First-principles data

According to LDA, the (0001) surface of C40 TaSi2 (P6222) (4.4 Å film) has a mean distance to the nearest neighbour of 2.539 Å, a distance between the film's outermost nuclei of 2.385 Å and a shortest distance between two atoms of 2.539 Å.
At the PBE level, PtPdSi2 (P21/m) shows a density of states within about 0.4 eV of the Fermi level of 0.260 states/eV per atom.